Calculated properties

Calculations on one O atom on free-standing graphene with a four-atom hole (one C and its three neighbours) whose 6 rim atoms each carry one H with transition-state theory on rev-vdW-DF2 on r²SCAN+rVV10 geometries (remark: not checked against measurements; only between two bound sites, not for getting free; rough, by a factor of ten or more; no tunnelling) yield a log10 of the hopping rate in 1/s over the barrier through the sheet, from the landing position at 25 °C of -31.5 and a log10 of the hopping rate in 1/s over the barrier through the sheet, from the landing position at 400 °C of -6.5.